{"formula": "hexagonal germanium dioxide", "case": "Au_i, growth conditions chosen to minimise the dopant's formation energy, Au chemical potential 0 eV referenced to the element", "xc": "r2SCAN with HSE06 band edges", "remark": "a lower state may be missing; not checked against measurements", "formation energy in the +1 charge state with the Fermi level at the valence band maximum [eV]": -0.69, "formation energy in the 0 charge state with the Fermi level at the valence band maximum [eV]": 4.07, "formation energy in the -1 charge state with the Fermi level at the valence band maximum [eV]": 8.09, "formation energy ΔEf with the Fermi level at the center of the bandgap [eV]": 2.05}
{"formula": "amorphous In-Zn oxide (In:Zn = 2:1)", "case": "O atom (bonded to 3 In and 1 Zn; 3.94 Å from the defect) at an O vacancy (charge 0; the missing O was bonded to 3 In; nearest metals In at 1.6 Å, In at 2.0 Å, In at 2.4 Å, Zn at 3.1 Å and In at 3.5 Å)", "xc": "LAK on r2SCAN geometries", "remark": "such values missed their lab check; a learned potential made the glass", "C_Q (e²qQ/h) of ¹⁷O [MHz]": 1.63}
{"formula": "nickel monoaluminide", "sg": "Pm-3m, no. 221", "case": "random distribution of Ga on the Al sublattice, 12% of Al sites, equivalent to 6.1 per 100 total lattice sites", "xc": "DFT-PBEsol", "typical nearest-neighbour Ga–Ga separation [Å]": 3.66, "typical distance d(Ga–Al) to the closest Al atom [Å]": 2.86, "typical distance d(Ga–Ni) to the closest Ni atom [Å]": 2.48, "typical nearest-neighbour Al–Al separation [Å]": 2.86, "typical distance d(Al–Ni) to the closest Ni atom [Å]": 2.47, "typical nearest-neighbour Ni–Ni separation [Å]": 2.86}
{"formula": "aqueous cleavage of the Ge-O bond of Ge(GeH3)(OH)2-OGeH3 (a cluster model of germanium's native oxide) by HF with H3O⁺", "case": "reactants plus 3 explicit H2O, preformed etchant complex conc. 1 M, associative mechanism", "xc": "ωB97M-V/SMD//B3LYP-D4", "remark": "this method missed its lab check", "ΔG of the reactant complex vs. separated reactants (25 °C) [kJ/mol]": 14.3, "relative Gibbs energy of TS1 (Ge-F bond forming and H transfer, 25 °C, separated reactants taken as zero) [kJ/mol]": 21.5, "G_rel of the 1st intermediate (adduct, T = 25 °C, referenced to separated reactants) [kJ/mol]": -2.2, "Gibbs free energy change from the isolated reactants to the second transition state (hydrogen transfer) at 25 °C [kJ/mol]": 6.9, "G_rel of intermediate 2 (adduct, 25 °C, reference: reactants at infinite separation) [kJ/mol]": 4.4, "TS3 free energy vs. free reactants (Ge-O bond rupture, 25 °C) [kJ/mol]": 14.2}
{"formula": "hydroxylated wurtzite ZnO(0001) (5.6 bridging OH nm⁻²)", "case": "reaction OH* + H2S → SH* + H2O (surface group's replacement), 1.08 nm² supercell", "xc": "ωB97M-V//r2SCAN+rVV10", "remark": "not checked against measurements; a barrierless path may exist; a higher saddle may lie on the way; other bonds change too; the polar slab has an unscreened field; the product isn't quite the equation's; the saddle covers only a later part of the step", "overall reaction barrier, maximum energy rise from any state to a subsequent state, including product desorption [eV]": 1.02}
{"formula": "2H-phase MoTe2 (P63/mmc) with 12.5% substitution of V for Mo (dopant density 1.6×10²¹ cm⁻³)", "case": "bulk layered material, ordered neutral dopants, lattice constants fixed at pristine r2SCAN+rVV10 values, SOC neglected", "xc": "LAK on r2SCAN+rVV10 geometries", "remark": "not checked against measurements; its carriers are neither clearly free nor bound", "CBM energy of the doped crystal relative to the pristine CBM, after alignment at the host cores [eV]": 0.053, "band-unfolding weight of the CBM state [%]": 94, "vanadium character of the conduction band edge [%]": 15, "conduction band edge spin splitting (minority minus majority) [eV]": 0.114}
{"formula": "gas-phase dissociation Cr(CO)5(CNMe) → Cr(CO)4(CNMe) + CO", "case": "CNMe: methyl isocyanide", "xc": "PBE0-D3(BJ)//ωB97X-D3(BJ)", "remark": "not checked against measurements", "bond cleavage energy at 0 K [eV]": 1.86}
{"formula": "amorphous In-Ga-Zn-O (In:Ga:Zn = 1:4:1)", "case": "O atom (bonded to 3 Ga at 1.87 to 2.03 Å), melt-quench model no. 8, without defects", "xc": "r2SCAN with semicore states", "remark": "such values missed their lab check; a learned potential made the glass", "C_Q (e²qQ/h) of ¹⁷O [MHz]": 5.87}
{"formula": "magnesium oxide", "case": "B_Mg–Ti_Mg center, charge 0, spin 3/2, about C1 symmetry, nucleus: O with 1 B at 1.54 Å and 5 Mg at 2.08 to 2.33 Å, 4.44 Å from the atom with the most spin", "xc": "r2SCAN on HSE06 geometries", "remark": "a state with opposed spins is lower; the ground state is unsure; in a test radical the isotropic part was over 25% off the all-electron value", "isotropic hyperfine parameter a for ¹⁷O [MHz]": -23.8, "¹⁷O dipolar hyperfine coupling T (A∥ = a_iso + 2T) [MHz]": -2.02}
{"formula": "an adatom of Ti on free-standing monolayer WS2 (2H) under 2% biaxial tension", "xc": "rev-vdW-DF2", "favored charge state with the Fermi energy at the gap centre [e]": 0.00}
{"formula": "reaction 1/3 [CuCl]3(g) + 1/2 CH3CH2OH(g) → Cu(s) + 1/2 CH3CHO(g) + HCl(g)", "xc": "r2SCAN+rVV10//rev-vdW-DF2", "remark": "this method missed its lab check, putting depositions too far uphill", "electronic energy change of the reaction, ΔE [eV]": 0.17, "Gibbs free energy of reaction at 200 °C and 1 bar partial pressure of each gas [eV]": -0.34, "Gibbs free energy of reaction at 300 °C and 1 bar partial pressure of each gas [eV]": -0.42, "Gibbs free energy of reaction at 400 °C and 1 bar partial pressure of each gas [eV]": -0.51}
{"formula": "H-terminated Si(100)-(2×1) (one H per dimer atom)", "case": "band of the antisymmetric C-H stretch of CH3 bonded to C (12 modes per cell) at the reacting site after the step Si-H* + Mo(NtBu)2(NMe2)2 → Si-Mo(NtBu)2(NMe2)* + HNMe2, 1.2 nm² surface cell", "xc": "r2SCAN+rVV10", "remark": "not checked against measurements; the product may have lower forms", "IR intensity per cell from the dynamic dipole normal to the surface [km/mol]": 37}